Calculated properties

Calculations on Ba2IrO4 (space group I4/mmm) (+1.6% biaxial strain in the (100) plane) with HSE06 yield an average volume per atom of 15.3 Å^3/atom.
With AM05, we obtain for Hf2GaC (space group R3m) (at 2 GPa) a calculated VBM–CBM gap of 0.00 eV.
With SCAN+rVV10, we obtain for ordered V2CSn0.5Ge0.5 (space group P-6m2) (remark: doubtful: the average over energy may be far from the value at the Fermi level itself, and can even change the other way) a near-Fermi-level density of states (DOS, window half-width ≈ 0.2 eV) of 0.668 states/eV per atom.
Calculations on Al4BAs3Sb2 (space group Cm) with MACE-MPA-0 (machine-learned potential) yield a lowest zone-center optical phonon frequency (negative if imaginary) of 72.25 cm⁻¹.
Calculations on In6Te2Se3S (space group P3m1) with HSE06+D3(BJ) yield an enthalpy of formation of -0.52 eV/atom.
Calculations on CoTi2Se4 (space group C2/m) with PBEsol yield an average first-shell bond length around the Se site of 2.501 Å.
Calculations on Ti2RuNi2Pt5 (space group P4/mmm) (on the lattice of Ti2RuNi2Al5) with HSE06 yield a calculated VBM–CBM gap of 0.00 eV.
When unstrained Ta2N (phase not stated) is measured, the band gap is 0 eV (metallic, no gap). Calculations on Ta2N (space group P-31m) (+1.2% uniaxial strain along [1-100]) with PBEsol yield a calculated VBM–CBM gap of 0.00 eV.
Calculations on NbPd3Ge2 (space group P63/mmc) (on the lattice of NbNi3Ge2) with AM05 yield a near-Fermi-level density of states (DOS, window half-width ≈ 0.4 eV) of 0.575 states/eV per atom.
Calculations on Nb2SbO7F (space group Cmmm) (-3% biaxial strain in the (001) plane) with HSE06 yield an average volume per atom of 11.2 Å^3/atom.
In the lab, unstrained YCuO2 (phase not stated) shows an optical gap of 3.5 eV. Calculations on 2H-YCuO2 (space group P63/mmc) (-1.2% biaxial strain in the (10-10) plane) with GW (G₀W₀@HSE06) yield a calculated VBM–CBM gap of 4.09 eV.
With r²SCAN, we obtain for Mn3Pd4In (space group I4/mmm) (at 8 GPa) (remark: not the ground state; doubtful: it relaxed to a cell whose proportions differ from the given one's by over 8%) a near-Fermi-level density of states (DOS, window half-width ≈ 0.2 eV) of 0.323 states/eV per atom, a DOS spin polarization near EF of -7.86 % and a largest single-site spin moment (m_max) of 4.153 μB.
Calculations on Fe5Co2Ni (space group R3m) (+1.2% biaxial strain in the (0001) plane) with r²SCAN yield a calculated VBM–CBM gap of 0.00 eV.
Calculations on TaNiGa (space group P-62m) (on the lattice of ZrNiGa) with SCAN yield a calculated VBM–CBM gap of 0.00 eV.
With PET-OMat-S (machine-learned potential), we obtain for TiRu4In (space group F-43m) an average volume per atom of 15.9 Å^3/atom.
With HISS, we obtain for Y6GeTe3Se2 (space group C2/m) an average volume per atom of 26.7 Å^3/atom.
With PET-OMAD-S (machine-learned potential), we obtain for ZnInSnN3 (space group Cc) a bulk modulus B of 136 GPa.
With PBEsol, we obtain for Pb4CdS5 (space group I4/mmm) an enthalpy of formation of -0.53 eV/atom.
Calculations on In7AlP8 (space group Amm2) with PET-MAD-S 1.6 (machine-learned potential) yield an average volume per atom of 25.0 Å^3/atom.
Calculations on CrTiNbN3 (space group I4mm) with HSE06 (remark: not the ground state; doubtful: it includes the strain energy of another functional's geometry) yield an enthalpy of formation of -1.13 eV/atom.
With SevenNet-l3i5 (machine-learned potential), we obtain for Ru2Hf2C3 (space group C2/m) (+1.5% uniaxial strain along [001]) an average volume per atom of 12.6 Å^3/atom.
With PBEsol, we obtain for Ru5Al6 (space group Immm) a near-Fermi-level density of states (DOS, window half-width ≈ 0.4 eV) of 0.736 states/eV per atom, a GH of 92.14 GPa, an E_VRH of 236.9 GPa, a ν_VRH of 0.285, a longitudinal sound speed in the polycrystalline material of 6.560 km/s and a transverse acoustic velocity vT in polycrystalline form of 3.594 km/s.
With r2SCANh, we obtain for MgPbSnTe3 (space group P3m1) (+3% uniaxial strain along [0001], other dimensions held) a calculated VBM–CBM gap of 0.54 eV.
Calculations on Ni3Ir2Co5 (space group P3m1) with v2-sregTM yield a magnetization M of 1.15 μ_B/atom.